Simulation summary

## gaseous ZrF(NH2), name: amidofluorozirconium
binary-encounter-Bethe (BEB) theory on G0W0 levels//ωB97X-D3(BJ) results
remark: not checked against measurements; a ground state's spin is unsure
k_ion (Maxwellian electrons, kBT = 2 eV): 1.3e-15 m³/s
k_ion (Maxwellian electrons, kBT = 3 eV): 6e-15 m³/s
k_ion (Maxwellian electrons, kBT = 5 eV): 2.4e-14 m³/s
k_ion (Maxwellian electrons, kBT = 10 eV): 8.8e-14 m³/s

## RhSi (space group Pnma), interstitial S, most stable site, S next to 1 Si and 3 Rh, host Si displaced off the lattice sites, S taken from S2 gas
RPBE on rescaled r2SCAN geometries results
remark: not checked against measurements
E_sol (no ZPE): 3.18 eV
solution energy E_sol with r²SCAN ZPE: 3.24 eV

## inward migration of O at Si-terminated C49-TiSi2(021), axes a < c < b, 1.2 O atoms/nm², from its most stable site up to 2.37 Å deep to that 2.37 to 4.73 Å deep
rev-vdW-DF2 results
remark: not checked against measurements; the real surface would probably be partly covered by its own adatoms; metastable, as a structure with a displaced host atom lies lower
overall electronic energy barrier (w/o ZPVE): 1.06 eV
ΔE_ZPE (transition state minus initial state): -0.01 eV
pre-exponential factor at 300 °C: 6.1e+12 s⁻¹

## non-crystalline GeSe, reaction Ge-Ge + NH3 → Ge-NH2 + H-Ge of one molecule with one Ge-Ge bond, at one 2.5 Å bond picked for a low transition state and for a low product, with the attacked Ge bonded to 3 Se and 1 Ge, and the leaving Ge to 4 Ge at angles of 82°, 107° and 112° to the bond
PBE0-D3(BJ) on r2SCAN+rVV10 geometries results
remark: not checked against measurements; a learned potential made the glass
energy of the pre-reaction complex relative to the gas-phase molecule and the bare glass: -0.08 eV

## AlSb (space group #216), H at the Sb position, neutral, H relaxed off-center, resembling a vacancy-interstitial pair
DFT (r2SCAN) results
remark: rough, as an atom is too loosely held to be harmonic
H–Al stretching force constant for the nearest Al among the neighbors of H and of its initial site: 10.8 eV/Å²
H–Al stretching force constant for the 2nd to 3rd nearest Al atoms among the neighbors of H and of its initial site: -0.2 eV/Å²
H–Sb stretching force constant for the 2 nearest Sb atoms among the neighbors of H and of its initial site: 0.5 eV/Å²
H–Al stretching force constant for the 4th nearest Al among the neighbors of H and of its initial site: -0.2 eV/Å²

## gas-phase proton-transfer reaction SiH(CH3)2(NH2) + NH3 → SiH(CH3)(NH2)2 + CH4
PBE0-D3(BJ)//ωB97X-D3(BJ) results
remark: the same calculation in ωB97M-V missed its lab check on activation energies
ΔH‡(298 K) relative to separated reactants on the singlet surface: 170.9 kJ/mol

## In-Ga-Zn oxide (amorphous, 1:4:1 metal atomic ratio), O atom (bonded to 2 Ga and 1 Zn; 3.94 Å from the defect) at interstitial H (charge +1; as a hydroxyl; nearest metals Ga at 2.3 Å, Ga at 2.4 Å, Zn at 2.5 Å, Zn at 2.6 Å and Ga at 3.1 Å)
LAK on r2SCAN geometries results
remark: such values missed their lab check; a learned potential made the glass; the sign means little, as η is near 1
¹⁷O quadrupole coupling constant (C_Q): 4.19 MHz

## Cu2Al3 (space group P-3m1), free-standing 0.48 nm diameter [10-10] nanowire, 9 atoms per repeat, as Al5Cu4
RPBE on rescaled r2SCAN geometries results
remark: this method missed its lab check on elements' work functions; partly reconstructed from the ideal cut
work function: 4.03 eV

## wurtzite GaN (space group P63mc), interstitial Rh, charge 0, spin 1/2, about C1 symmetry, nucleus: Ga with 4 N at 1.85 to 1.95 Å, 3.52 Å from the atom with the most spin
PBEsol on HSE06 geometries results
⁶⁹Ga nuclear quadrupole coupling eQV_zz/h: -15.6 MHz
integrated spin magnetization in the atom's Voronoi volume: 0.015 electrons

## α-Al2O3 (space group R-3c), C on Al's site next to La on Al's site, charge 0, spin 1/2, about C1 symmetry, nucleus: Al with 6 O at 1.83 to 1.98 Å, 2.67 Å from the atom with the most spin
hybrid DFT (HSE06) results
remark: the isotropic part lacks core polarization
²⁷Al principal hyperfine constant Aii (smallest in magnitude): 24.9 MHz
principal ²⁷Al hyperfine coupling of second-largest magnitude: 25.4 MHz
largest-magnitude principal component of A(²⁷Al): 31.8 MHz

## initially bare tetragonal SrTiO3(001), TiO2-ended, after replacing 14.9 O per nm² by S, 1.21 nm^2 surface supercell
r2SCAN+rVV10 results
remark: a rebuilt layer, which a real surface needn't reach
Bader charge averaged over added S bonded to 2 Sr and 1 Ti: -1.17 e
mean Sr–S bond length for added S bonded to 2 Sr and 1 Ti: 2.991 Å
mean sulfur–titanium bond length for newly added sulfur bonded to 2 strontium and 1 titanium: 2.248 Å

## SiGe (F-43m) with V on 6.25% of the Si sites (1.5×10²¹ cm⁻³), ordered alloy, periodic array of neutral dopants, at the undoped r2SCAN lattice, no spin-orbit coupling
LAK on r2SCAN geometries results
remark: not checked against measurements
doping-induced shift of the lowest sublevel of the split conduction band edge (majority spin): 0.030 eV
share of spectral weight held by the lowest level resulting from the splitting of the majority-spin CBM: 57 %
ΔE on doping (2nd-lowest sublevel of the split CB edge, majority spin): 0.493 eV
second-lowest split CB-edge level spectral weight, majority spin: 31 %

## borophosphosilicate glass with three B and two P to 14 Si (modelled as Si28B6P4O75), reaction Si-O + HBr → Si-Br + H-O of one molecule with one Si-O bond, at one 1.63 Å bond picked as typical, with the attacked Si bonded to 4 O, and the leaving O to 2 Si at an angle of 141° to the bond
rev-vdW-DF2 on r2SCAN+rVV10 geometries results
remark: barely checked against measurements; the glass is a bond-switching model; probably about 0.2 eV too low, to judge by coupled cluster on molecules
reaction barrier measured from the free molecule and the empty glass: 1.70 eV
transition-state energy above the molecule's lowest state beside the bond: 1.69 eV

## transition state in the aqueous oxidation of the Si-H bond of SiH-H on an edge of a ten-atom cage cut from silicon and capped with H, as on a (100) face (a cluster model of silicon) by H2O2 with HF, 3 further explicit waters, etchant at 1 mol/L, its parts already together, one-step oxidation; at this point: Si-O forms, H-O forms, Si-H breaks, O-O breaks and 4 H transfers
B3LYP-D4/C-PCM results
interatomic distance r(Si-H) for the bond to the departing group: 1.543 Å
imaginary frequency magnitude: 519 cm^-1
d(Si–O) of the forming bond: 1.884 Å
angle θ between the incipient bond and the bond to the leaving group (LG): 63 deg

## β-ZrF4(-111) surface, ligand transfer F* + SiCl3(CH3) → Cl* + SiFCl2(CH3), which hands Cl to a top Zr atom (originally bonded to 6 F), 1.80 nm^2 surface supercell
r2SCAN+rVV10 results
chlorine-zirconium distance in the transition-state geometry, for the bond that forms: 2.64 Å
silicon-fluorine distance in the transition-state geometry, for the bond that forms: 1.98 Å
Si-Cl separation at the saddle point (bond broken in the reaction): 2.25 Å
F-Zr separation at the saddle point (bond broken in the reaction): 2.06 Å
lower bound on ν‡, the imaginary frequency at the saddle point: 80 cm^-1

## pristine TiN (100) facet, Si atom (in C2H6ClSi; bonded to 2 C and Cl, and to Ti of the surface) of reacted SiMe2Cl2 (split into C2H6ClSi (on Ti) and Cl (on Ti)), θ = 0.86 nm⁻²
PBEsol ΔSCF on r2SCAN+rVV10 geometries results
remark: its lab check passed, but had no case like this; other products may be lower
BE(Si 2p3/2) relative to the Fermi edge with single-line experimental calibration: 100.15 eV

## H/Ge(111) at a coverage of one H on every top-layer Ge atom, etch step (*Ge)SiCl3 + H2O(g) → *GeH + SiCl3(OH)(g) (H2O breaking the last Si-Ge back bond), supercell cross-section 1.25 nm²
RPBE//r2SCAN+rVV10 results
remark: not checked against measurements
ΔE_ads prior to reaction (< 0 when bound): 0.07 eV
ΔE (separated reactants → separated products): -0.86 eV
E(adsorbed products) − E(separated reactants): -0.74 eV
desorption energy of the gas-phase product: -0.12 eV

## W(cyclo[CCHCHCHCHCH]) on the W(110) surface
rev-vdW-DF2 results
remark: an adsorbate's ring lies on the surface, and has nearly left its metal
total net Bader charge summed over the adsorbate atoms: -1.19 e
ΔΦ upon adsorption (1 adsorbate per 1.14 nm²): -0.83 eV
harmonic ν_max of the adsorbate: 3069 cm^-1

## (101) surface of α-cristobalite SiO2 with 4.9 Q³ silanols/nm², band of the symmetric C-H stretch of CH3 bonded to C (one mode per cell) at the reacting site after the step O-H* + SiMe3(OEt) → O-SiMe2(OEt)* + CH4, supercell cross-section 1.6 nm²
r2SCAN+rVV10 results
remark: such values missed their lab check in r2SCAN+rVV10; the product may have lower forms
harmonic frequency: 3028 cm^-1
anharmonic frequency (Morse estimate): 2901 cm^-1
harmonic frequency with H replaced by D: 2179 cm^-1

## monoclinic HfO2, complex formed by S at the O position and Sn at the Hf position, q = +1, S = 1/2, 3-fold coordinated O site with a mean Hf–O distance of 2.08 Å, approximate C1 symmetry
hybrid DFT (HSE06) results
remark: this charge is never the stable one
total net spin on hafnium atoms: 0.02 electrons
total net spin on oxygen atoms: 0.50 electrons
total net spin on sulfur atoms: 0.48 electrons
total net spin on tin atoms: 0.00 electrons

## cassiterite (O2Sn), S at the O position, charge +1, spin 1/2, about C2v symmetry, nucleus: S with 3 Sn at 2.36 to 2.40 Å, part of the defect and with the most spin
hybrid DFT (HSE06) results
remark: this charge is never the stable one; the isotropic part lacks core polarization
smallest-magnitude principal component of A(³³S): -47.2 MHz
³³S A-tensor eigenvalue with the middle absolute value: -47.7 MHz
sulfur-33 hyperfine interaction principal value of greatest magnitude: 189 MHz

## AlGa3P4 (space group #215), H at the P position, atomically ordered alloy
DD-RSH-CAM results
nearest-neighbor H-Ga distance (charge state -2): 1.60 Å
off-center displacement of H (charge state -2): 1.04 Å

## HCOOH(ads) → CHOH(ads) + O(ads) on Mo(321) at a (CH3)3CN precoverage of 3.0 nm⁻², cell cross-section 1.67 nm^2
r2SCAN+rVV10//rev-vdW-DF2 results
remark: the same calculation in rev-vdW-DF2 missed its lab check on clean surfaces' barriers; the layer has a lower arrangement that the search missed; counts from the reactant's rearranged layer; the search may have missed a lower arrangement of the layer; any barrier to entering the layer is left out
transition-state energy relative to the gas-phase reactant: -1.36 eV

## H-covered 4H-SiC(000-1), reaction Cl(g) + H* → HCl(g) (abstraction by a radical) at a surface C atom, 0.98 nm² cell
HSE06-D3(BJ)//r2SCAN+rVV10 with a ωB97M-V cluster correction results
remark: not checked against measurements
ΔE_rxn (separated reactants → separated products): -0.03 eV

## wurtzite GaN with Sr on 25% of the cation sites and Ti on 25% of the cation sites, stress-free, one quasi-random Ga24Sr12Ti12N48 cell
DFT (LDA) results
remark: not checked against measurements
lattice parameter a: 3.377 Å
c-axis lattice constant: 5.289 Å

## In-Ga-Zn oxide (amorphous, 3:1:1 metal atomic ratio), In atom (bonded to 5 O; 3.69 Å from the defect) at an O vacancy (charge 0; the missing O was bonded to 2 In and 2 Zn; nearest metals Zn at 1.4 Å, Zn at 1.5 Å, In at 2.4 Å, In at 2.6 Å and Zn at 3.6 Å)
LAK on r2SCAN geometries results
remark: such values missed their lab check, which had only other elements; a learned potential made the glass
C_Q(¹¹⁵In): -214 MHz

## interstitial Ni in PSG, P/Si = 0.125, defect charge +2, energetically preferred site of each cell, arithmetic mean over cells
DFT (r2SCAN) results
remark: the glass is a bond-switching model
Ni Bader charge: 1.38 e
net spin moment: 2 μ_B

## vacant O site near the boundary between non-crystalline SiO2 and non-crystalline InGaZnO4 (model 2), 0.5 Å into the amorphous InGaZnO4 from interface 2, total charge 0, reaction: the O vacancy + H2 → 2 H on its cations
RPBE + transition-state theory with a kT/h prefactor results
remark: one path at one site in one model; not checked against measurements
order of magnitude, log10(k/s⁻¹), of the forward rate with zero-point vibrational energy correction at 125 °C: -2.8
order of magnitude, log10(k/s⁻¹), of the forward rate with zero-point vibrational energy correction at 400 °C: 3.8
base-10 logarithm of the reverse rate constant (s⁻¹) including zero-point energy at 125 °C: -13.9
base-10 logarithm of the reverse rate constant (s⁻¹) including zero-point energy at 400 °C: -2.7

## bilayer of WSiGeN4 (N-Ge-N-W-N-Si-N from the bottom) on WSiGeN4 (N-Si-N-W-N-Ge-N from the bottom) in AbBcBbA BcCaCcB stacking, stacking notation starts at the bottom, capitals mark anions
rev-vdW-DF2 with spin-orbit coupling results
remark: not checked against measurements
absolute Γ-point VBM position (referenced to the vacuum above): -5.063 eV
fraction of the VBM probability density in layer 1 from the bottom: 66 %
fraction of the VBM probability density in layer 2 from the bottom: 34 %
conduction band edge at K with respect to the vacuum level above the slab: -3.587 eV
fraction of the CBM probability density in layer 1 from the bottom: 0.00 %
fraction of the CBM probability density in layer 2 from the bottom: 100 %

## InF3(01-12), ligand transfer F* + BBr3 → Br* + BFBr2, which hands Br to a top In atom (originally bonded to 6 F), 1.17 nm^2 surface supercell
rev-vdW-DF2//r2SCAN+rVV10 results
remark: not checked against measurements
ΔE_ads before reaction (negative if bound): -1.49 eV
ΔE_rxn (separated reactants → separated products): -1.18 eV
reaction energy to the adsorbed products, referenced to the separated reactants, excluding desorption: -1.15 eV

## cubic (zinc blende) AlN with 2.08% cation substitution by Ca and 2.08% anion substitution by O, fully relaxed Al47CaN47O supercell, one special quasi-random structure
DFT (LDA) results
remark: not checked against measurements
lattice parameter a: 4.357 Å

## Pt monomer at an A step (square microfacet) on Ni(111)
transition-state theory on r2SCAN+rVV10 with RPBE's prefactor results
remark: this method missed its lab check on barriers; the prefactor is assumed, and may be tenfold off; only a scale, as the barrier is under 3 kT
step-down rate per path via exchange with a step-edge atom at 100 °C: 8.3e+10 s⁻¹
step-down rate per path via exchange with a step-edge atom at 250 °C: 1.9e+11 s⁻¹
step-down rate per path via exchange with a step-edge atom at 400 °C: 3e+11 s⁻¹